the reaction CH4* → CH3* + H* on Al-terminated RuAl(100)
functional: optB88-vdW//rev-vdW-DF2
remark: not checked against measurements
reaction energy (each species adsorbed separately): -0.07 eV

the reaction NH3* + F* → NH2* + HF* on Mo(111)
functional: r2SCAN+rVV10//rev-vdW-DF2
remark: not checked against measurements
reaction energy (each species adsorbed separately): 0.79 eV

CH3NCNCH3_ads → CH3NCNCH2_ads + H_ads on silicon-terminated CoSi2(111)
functional: optB88-vdW//rev-vdW-DF2
remark: not checked against measurements
reaction energy (each species adsorbed separately): 0.86 eV

H-transfer step from adsorbed CH2C to the Rh(111) surface, CH2C* → CHC* + H*
functional: r2SCAN+rVV10//rev-vdW-DF2
remark: not checked against measurements; the slab's lower magnetic state isn't used
reaction energy (each species adsorbed separately): 0.25 eV

Cl atom transfer from adsorbed SiClN(CH3)2 to the Si-terminated (112) surface of tetragonal MoSi2, leaving SiN(CH3)2*
functional: r2SCAN+rVV10//rev-vdW-DF2
remark: not checked against measurements
reaction energy (each species adsorbed separately): 0.03 eV

surface step Ir(CF3C(O)CC(CF3)O)(CO)2* → Ir(CO)2* + CF3C(O)CC(CF3)O* on the Ir(111) surface
functional: optB88-vdW//rev-vdW-DF2
remark: this method puts whole depositions too far uphill
reaction energy (each species adsorbed separately): 0.08 eV

amorphous SiO2 with 4.1 OH per nm², reaction O-H* + HfCl4 → O-HfCl3* + HCl at a full inhibitor layer of butanoic acid (bound by nPrCOOH + OH* → C4H7O2* + H2O; 3.4 per nm²), 1.45 nm² cell
functional: HSE06-D3(BJ)//r2SCAN+rVV10
remark: not checked against measurements; one patch of a glass that a learned potential made; the slab has a lower form
reaction energy (from the separated reactants to the adsorbed products): -0.70 eV
reaction energy (from the separated reactants to the separated products): -0.02 eV

*NH3 + *O → *NH2 + *OH over Mo/N-terminated β-phase Mo2N(001)
functional: rev-vdW-DF2
remark: not checked against measurements; the program warned about an electronic state
reaction energy (each species adsorbed separately): 0.11 eV

breakdown of CH3NH already adsorbed on copper (111) into CH3* and NH*
functional: r2SCAN+rVV10//rev-vdW-DF2
remark: not checked against measurements
reaction energy (each species adsorbed separately): 0.24 eV

surface reaction Al(C2H5)2(ads) + RhCl(CO)2(ads) → Al(C2H5)2Cl(ads) + Rh(CO)2(ads) on Al/Rh-terminated RhAl(110)
functional: optB88-vdW//rev-vdW-DF2
remark: this method puts whole depositions too far uphill
reaction energy (each species adsorbed separately): -0.87 eV

the reaction RuCp2* → Ru(Cp)* + (Cp)* on Ru(0001)
functional: optB88-vdW//rev-vdW-DF2
remark: this method puts whole depositions too far uphill
reaction energy (each species adsorbed separately): -2.32 eV

reaction Sc(Me-amd)* → Sc* + Me-amd* on Al/Sc-terminated Al3Sc(111), Me-amd: N,N'-dimethylacetamidinate
functional: RPBE//rev-vdW-DF2
remark: this method puts whole depositions too far uphill
reaction energy (each species adsorbed separately): 1.74 eV

the reaction CHC* → CH* + C* on N/Ti-terminated TiN(100)
functional: rev-vdW-DF2
remark: not checked against measurements
reaction energy (each species adsorbed separately): 1.54 eV

amorphous Si3N4 with 4.3 NH2 and 4.3 NH per nm², etch step (*N)3Si(NH2) + HF(g) + H2O(g) → (*N)2SiF(NH2) + *NH + H2O(g) (HF breaking the Si-N back bond, with H2O as the proton's relay), at the Si that starts bonded to N at 1.73, N at 1.73, N at 1.79 and N at 1.79 Å, whose 1.79 Å bond breaks, 1.16 nm² cell
functional: rev-vdW-DF2//r2SCAN+rVV10
remark: not checked against measurements; its edge-sharing tetrahedra may be unusually reactive; one patch of a glass that a learned potential made; one site of one small amorphous model; the surface is metastable, as it has a lower form
reaction energy (from the separated reactants to the separated products): -0.44 eV
reaction energy (from the separated reactants to the adsorbed products, before desorption): -0.94 eV

the reaction SiH3I* → SiH2I* + H* on Ni-terminated δ-Ni2Si(100) (axes b < a < c)
functional: RPBE//rev-vdW-DF2
remark: not checked against measurements; a pose with a barely broken bond is lower
reaction energy (each species adsorbed separately): -0.29 eV

surface reaction Al(CH3)2Cl2(ads) + CoCl(ads) → Al(CH3)Cl2(ads) + Co(CH3)Cl(ads) on Al/Co-terminated CoAl(110)
functional: r2SCAN+rVV10//rev-vdW-DF2
remark: this method puts whole depositions too far uphill; a bond is so stretched that an adsorbate may be little more than its pieces; a pose with a barely broken bond is lower; the energy of spin polarization is rev-vdW-DF2's; the program warned about an electronic state; the slab's lower magnetic state isn't used
reaction energy (each species adsorbed separately): 0.38 eV